Computed values

1. HgAg₂SiSe₃S [Cm, monoclinic]: r2SCAN calculated band-gap energy 0.5 eV
2. Mo₂CaO₄ [Fd3̄m, cubic]: r2SCAN+U+rVV10 rigidity modulus 22 GPa, elastic modulus (E) 63 GPa